Computed values

niobium tungsten molybdenum sulfide (Nb2WMo2S10), vanadium incorporated on the molybdenum sublattice (site 2 of 2) in a sheet, sublattice concentration 1/4
functional: rev-vdW-DF2
vacuum work function: 6.16 eV

MgY3Pd2CuAl2(010) surface [No. 38], film 18.5 angstroms in thickness
functional: HSE06
vacuum work function: 2.85 eV